[r2SCAN] CaYO(BO3) in Pnma: highest phonon frequency = 1364 cm-1, highest longitudinal phonon frequency at gamma = 1364 cm-1, mean phonon frequency = 449 cm-1, Debye temperature of the mean phonon frequency = 861 K, widest phonon gap = 255 cm-1, zero point energy = 83.5 meV/atom
[r2SCAN] 6H-perovskite Ba3SmRu2O9 (remark: has imaginary modes): highest phonon frequency = 797 cm-1
[r2SCAN] Ta2GaC MAX phase in P63/mmc: highest phonon frequency = 674 cm-1, mean phonon frequency = 274 cm-1, Debye temperature of the mean phonon frequency = 525 K, widest phonon gap = 369 cm-1, zero point energy = 50.9 meV/atom, isochoric specific heat at 298 K = 0.187 J/(g K)
[r²SCAN+rVV10] Ba3Al2As4 in Pnma: highest phonon frequency = 377 cm-1, mean phonon frequency = 150 cm-1, Debye temperature of the mean phonon frequency = 289 K, widest phonon gap = 46 cm-1, zero point energy = 28.0 meV/atom, isochoric specific heat at 298 K = 0.277 J/(g K)